First-principles data

formula  symmetry  functional  result
tetragonal Ba2Ti5O9  #123  r2SCAN  density of states within about 0.4 eV of the Fermi level 0.342 states/eV per atom
pyrite-type plumbic oxide  -  HSE06  calculated gap between filled and empty levels 0.110 eV